First-principles data

PBEsol gives Na₆CSe (space group R3̄m) a mass per unit volume of 1.772 g/cc, an average nearest-neighbour interatomic distance of 2.649 angstrom, an a-axis lattice constant of 4.686 angstrom, a length of lattice vector c of 33.84 angstrom and an avg. NN distance at the Se site (8 neighbors) of 3.218 angstrom.
PBE gives Mn₂Co₃Pd₃ (space group P4̄m2) a mass per unit volume of 9.371 g/cc, an average nearest-neighbour interatomic distance of 2.594 angstrom, an a-axis lattice constant of 3.810 angstrom, a length of lattice vector c of 7.396 angstrom and an avg. NN distance at the Pd site (12 neighbors) of 2.688 angstrom.
PBEsol gives WRu6 (space group I4/mmm) a mass per unit volume of 13.66 g/cc, an average nearest-neighbour interatomic distance of 2.659 angstrom, an a-axis lattice constant of 2.691 angstrom, a length of lattice vector c of 26.53 angstrom and an avg. NN distance at the Ru site (8 neighbors) of 2.667 angstrom.
In the lab, AuCl (I41/amd) shows a density of 7.57 g/cm³. r²SCAN+D3(BJ) predicts that AuCl (space group I4/mmm) has a mass per unit volume of 9.120 g/cc, an average nearest-neighbour interatomic distance of 2.637 angstrom, an a-axis lattice constant of 3.715 angstrom, a length of lattice vector c of 12.26 angstrom and an avg. NN distance at the Au site (2 neighbors) of 2.637 angstrom.
PBE gives Ga₂Al₃P₅ (space group I4̄m2) a mass per unit volume of 2.986 g/cc, an average nearest-neighbour interatomic distance of 2.382 angstrom, an a-axis lattice constant of 3.897 angstrom, a length of lattice vector c of 27.48 angstrom and an avg. NN distance at the P site (4 neighbors) of 2.384 angstrom.
Measurements on unstrained TiC (cubic, Fm-3m) find a density of 4.92 g/cm³ (theoretical). PBEsol gives cubic TiC (uniaxially strained by +1% along [001]) a mass per unit volume of 4.978 g/cc, an average nearest-neighbour interatomic distance of 2.145 angstrom, a shortest bond length from Ti to its first coordination sphere of 2.145 angstrom, a largest Ti–ligand distance in the first coordination shell of 2.170 angstrom and a ⟨ε⊥⟩ of -0.181 %.
PBEsol predicts that Cd₂BeSe₃ (space group P3m1) has a mass per unit volume of 5.362 g/cc, an average nearest-neighbour interatomic distance of 2.429 angstrom, an a-axis lattice constant of 4.061 angstrom, a length of lattice vector c of 10.21 angstrom and an avg. NN distance at the Be site (4 neighbors) of 2.363 angstrom.
PBEsol gives Rb₄GaTaF₁₂ (space group P3̄m1) a mass per unit volume of 4.282 g/cc, an average nearest-neighbour interatomic distance of 2.098 angstrom, an a-axis lattice constant of 5.953 angstrom, a length of lattice vector c of 10.37 angstrom and an avg. NN distance at the Ta site (6 neighbors) of 1.909 angstrom.
PBE gives Sc₂AlAs₃ (space group Immm) a mass per unit volume of 4.693 g/cc, an average nearest-neighbour interatomic distance of 2.678 angstrom, an a-axis lattice constant of 3.830 angstrom, a b-axis length of 5.491 angstrom, a length of lattice vector c of 11.50 angstrom and an avg. NN distance at the As site (6 neighbors) of 2.722 angstrom.
PBEsol gives CdNaO₂ (space group P4/mmm) a mass per unit volume of 5.739 g/cc, an average nearest-neighbour interatomic distance of 2.243 angstrom, an a-axis lattice constant of 3.286 angstrom, a length of lattice vector c of 4.485 angstrom and an avg. NN distance at the Cd site (6 neighbors) of 2.297 angstrom.
rev-vdW-DF2 gives Ge2SbPTe5 (space group P3m1) a mass per unit volume of 6.145 g/cc, an average nearest-neighbour interatomic distance of 2.931 angstrom, an a-axis lattice constant of 4.172 angstrom, a length of lattice vector c of 16.78 angstrom and an avg. NN distance at the P site (6 neighbors) of 2.881 angstrom.
r2SCAN predicts that GeWO5 (space group I4mm) has a mass per unit volume of 4.952 g/cc, an average nearest-neighbour interatomic distance of 1.805 angstrom, an a-axis lattice constant of 5.060 angstrom, a length of lattice vector c of 8.812 angstrom and an avg. NN distance at the Ge site (5 neighbors) of 1.809 angstrom.
When SiC (P63mc) is measured, the density is 3.18 g/cm³ (4-layer polytype, ceramic, sintered, mixed 4H/6H, powder with 0.38 wt% O) and a = 3.08 Å (4H, may contain about 1 at% Al, X-ray diffraction). rev-vdW-DF2 gives 4H-SiC a mass per unit volume of 3.182 g/cc, an average nearest-neighbour interatomic distance of 1.892 angstrom, an a-axis lattice constant of 3.090 angstrom, a length of lattice vector c of 10.12 angstrom and a smallest separation between any silicon atom and another atom of 1.891 angstrom.
PBE gives Si₃As₄ (space group I4̄3d) a mass per unit volume of 4.198 g/cc, an average nearest-neighbour interatomic distance of 2.422 angstrom, an a-axis lattice constant of 8.469 angstrom and an avg. NN distance at the As site (3 neighbors) of 2.422 angstrom.
In the lab, unstrained NaCl (rock salt, Fm-3m) shows a density of 2.165 g/cm³. PBEsol predicts that NaCl (uniaxially strained by -1% along [001]) has a mass per unit volume of 2.232 g/cc, an average nearest-neighbour interatomic distance of 2.769 angstrom, a shortest bond length from Cl to its first coordination sphere of 2.769 angstrom, a largest Cl–ligand distance in the first coordination shell of 2.802 angstrom and a ⟨ε⊥⟩ of 0.170 %.
PBEsol gives BaSnZr₂O₆ (space group Pmm2) a mass per unit volume of 6.118 g/cc, an average nearest-neighbour interatomic distance of 2.152 angstrom, an a-axis lattice constant of 4.149 angstrom, a b-axis length of 8.305 angstrom, a length of lattice vector c of 4.210 angstrom and an avg. NN distance at the Sn site (12 neighbors) of 2.940 angstrom.
PBE gives CsGeClI₂ (space group Pmmm) a mass per unit volume of 4.194 g/cc, an average nearest-neighbour interatomic distance of 3.086 angstrom, an a-axis lattice constant of 4.502 angstrom, a b-axis length of 5.260 angstrom, a length of lattice vector c of 8.273 angstrom and an avg. NN distance at the Ge site (2 neighbors) of 2.630 angstrom.
PBEsol gives Pb₂HfRuO₆ (space group Fm3̄m) (uniaxially strained by +2.25% along [110]) a mass per unit volume of 10.08 g/cc, an average nearest-neighbour interatomic distance of 2.139 angstrom, a shortest bond length from Ru to its first coordination sphere of 1.958 angstrom, a largest Ru–ligand distance in the first coordination shell of 1.973 angstrom and a ⟨ε⊥⟩ of -0.717 %.
PBE gives HgZnGaP₂ (space group P2/m) a mass per unit volume of 6.789 g/cc, an average nearest-neighbour interatomic distance of 2.552 angstrom, an a-axis lattice constant of 5.289 angstrom, a b-axis length of 3.494 angstrom, a length of lattice vector c of 5.444 angstrom and a lattice angle β of the conventional cell of 104.8 °.
PBEsol gives Pd2Pt6GeSi7 (space group Pm) a mass per unit volume of 11.46 g/cc, an average nearest-neighbour interatomic distance of 2.429 angstrom, an a-axis lattice constant of 8.179 angstrom, a b-axis length of 3.581 angstrom, a length of lattice vector c of 8.196 angstrom and a lattice angle β of the conventional cell of 93.75 °.
LDA predicts that CuMn₇C₂ (space group P4/mmm) (remark: doubtful) has a mass per unit volume of 7.772 g/cc, an average nearest-neighbour interatomic distance of 1.999 angstrom, an a-axis lattice constant of 5.228 angstrom, a length of lattice vector c of 3.691 angstrom and an avg. NN distance at the Cu site (2 neighbors) of 1.846 angstrom.
In experiments on Sn (β (white), I41/amd), the density is 7.31 g/cm³ (293 K). r2SCAN predicts that hexagonal close-packed Sn (relaxed from hcp) has a mass per unit volume of 7.294 g/cc, an average nearest-neighbour interatomic distance of 3.320 angstrom, an a-axis lattice constant of 3.419 angstrom, a length of lattice vector c of 5.339 angstrom and a smallest separation between any tin atom and another atom of 3.320 angstrom.
As measured, unstrained BAs (F-43m) has a density of 5.22 g/cm³. PBE gives c-BAs (+0.5% equibiaxial strain in (001)) a mass per unit volume of 5.058 g/cc, an average nearest-neighbour interatomic distance of 2.091 angstrom, a shortest bond length from B to its first coordination sphere of 2.091 angstrom, a largest B–ligand distance in the first coordination shell of 2.091 angstrom and a strain perpendicular to the (001) plane of -0.243 %.
PBE gives Cs4HfSnI12 (space group R-3m) a mass per unit volume of 4.493 g/cc, an average nearest-neighbour interatomic distance of 3.188 angstrom, an a-axis lattice constant of 8.510 angstrom, a length of lattice vector c of 41.58 angstrom and an avg. NN distance at the Hf site (6 neighbors) of 2.862 angstrom.